First-principles data

hybrid DFT (HSE06) predicts that the H-Be pair (H_i–Be_Al) in 2H-AlN (charge -1, spin 1/2, about Cs symmetry, nucleus: Al with 4 N at 1.87 to 1.91 Å, 3.86 Å from the atom with the most spin, mean of 2 alike) (remark: this charge is never the stable one) has a ²⁷Al nuclear quadrupole coupling constant (NQCC) of -3.34 MHz, a η of 0.60, a N↑ − N↓ in the atom's Voronoi cell of 0.016 electrons, a s-orbital spin population in the atom's PAW sphere of 0.005 electrons, a p-projected spin magnetization within the atom's PAW sphere of 0.008 electrons and a d-projected spin magnetization within the atom's PAW sphere of 0.002 electrons. PBEsol on HSE06 geometries gives a Re-for-Al substitution (Re_Al) in corundum (Al2O3) (charge -1, spin 1/2, about C1 symmetry, nucleus: Al with 6 O at 1.81 to 1.98 Å, 3.47 Å from the atom with the most spin) a ²⁷Al nuclear quadrupole coupling constant (NQCC) of -4.04 MHz and a N↑ − N↓ in the atom's Voronoi cell of 0.004 electrons.